We ran r²SCAN on Co substituting for Sc at the coincidence interface of Al3Sc(111) with Ti(0001) (most stable site, one solute atom per 0.87 nm², matched at 1:4 surface cells, rotated by 0°, Ti strained by -1.6% and -1.6%) (remark: an idealized interface, with no sites tried inside the Ti) and found that its shortest Co-Al distance from the solute is 2.51 Å, its shortest Co-Ti distance from the solute is 3.19 Å, its Hirshfeld magnetic moment of the Co solute is 1.19 μB and its Voronoi volume of the Co solute is 15.4 Å³. We ran HSEsol on the V$_\text{As}$–Mg$_\text{Ga}$ center in zinc blende gallium(III) arsenide (F-43m) (lowest-energy structure taken separately for each charge) (remark: the spin is unsure) and found that its relaxation volume (charge -2, Fermi level at the valence band top) is -20.5 Å³, its relaxation volume (charge -2, Fermi level at the conduction band bottom) is -55.8 Å³, its slope of the formation energy with tensile biaxial strain in the (001) plane (charge -2, Fermi level at the valence band top, minimum over orientations) is 42 meV/%, its slope of the formation energy with tensile biaxial strain in the (001) plane (charge -2, Fermi level at the valence band top, maximum over orientations) is 250 meV/%, its slope of the formation energy with tensile strain under uniaxial stress along [110] (charge -2, Fermi level at the valence band top, minimum over orientations) is -11 meV/% and its slope of the formation energy with tensile strain under uniaxial stress along [110] (charge -2, Fermi level at the valence band top, maximum over orientations) is 149 meV/%. When (100) cleavage through a layer of substitutional Li on Mo sites in molybdenum (Im-3m) (lithium sheet concentration 2.52/nm², equivalent to 1 in every 4 primitive planar cells, neutral supercell, to be split at an interlayer distance of 1.58 Å, Li in the still intact crystal) is calculated with r²SCAN (remark: r2SCAN probably overstates the clean faces' magnetism), the Bader charge of Li is 0.83 e, the shortest Li-Mo distance is 2.743 Å and the expansion normal to the sheet is -0.03 Å. When an O atom (bonded to 3 In and 1 Zn at 1.98 to 2.41 Å) in amorphous 5:1:3 indium-gallium-zinc oxide (melt-quench model no. 5, without defects) is calculated with r²SCAN (remark: such values missed their lab check; a learned potential made the glass), the quadrupole coupling C_Q of ¹⁷O is 2.53 MHz and the field-gradient asymmetry η is 0.60.